1. Pd₃Rh₃SbBi₅ (Cm): MACE-MPA-0 (machine-learned potential) arithmetic mean of the Voigt and Reuss shear moduli 30.81 GPa, Hill-averaged Young's modulus 83.49 GPa, VRH Poisson's ratio 0.355, polycrystalline longitudinal elastic wave velocity v_l 3.480 km/s, speed of sound (shear waves, polycrystal) 1.650 km/s, Debye temperature Θ_D from the average sound velocity 197.4 K
2. GeSi₇C₈ (P3m1): PET-OMAD-S (machine-learned potential) arithmetic mean of the Voigt and Reuss shear moduli 171.3 GPa, Hill-averaged Young's modulus 403.6 GPa, elastic tensor component C11 461.0 GPa, elastic tensor component C12 108.7 GPa, elastic tensor component C13 56.60 GPa, elastic tensor component C33 513.0 GPa
3. MoNb₂Ta₂C₅ (R-3m): PET-MAD-S 1.6 (machine-learned potential) arithmetic mean of the Voigt and Reuss shear moduli 128.7 GPa, Hill-averaged Young's modulus 331.5 GPa, elastic tensor component C11 423.0 GPa, elastic tensor component C12 155.3 GPa, elastic tensor component C13 204.9 GPa, elastic tensor component C33 370.8 GPa
4. ScBi2AlO6 (R3): SevenNet-l3i5 (machine-learned potential) arithmetic mean of the Voigt and Reuss shear moduli 55.20 GPa, Hill-averaged Young's modulus 141.4 GPa, elastic tensor component C11 220.5 GPa, elastic tensor component C12 106.8 GPa, elastic tensor component C13 47.80 GPa, elastic tensor component C33 156.7 GPa